HSEsol predicts that Ba3SrAu2O4I2 (Cm) (remark: doubtful: it includes the strain energy of another functional's geometry) has an energy relative to the composition-weighted average of Ba₂AuO₂I and Sr₂AuO₂I in their R3̄m forms of 5.184 meV/atom.